{"formula": "cubic rubidium manganese trifluoride", "case": "uniaxially strained by +1% along [110]", "xc": "DFT (r2SCAN)", "magnetic moment [μB/atom]": 0.0}
{"formula": "Cu4OS", "sg": "P-43m, cubic", "case": "uniaxially strained by +1% along [111]", "xc": "DFT-PBE", "computed smallest direct gap [eV]": 1.166}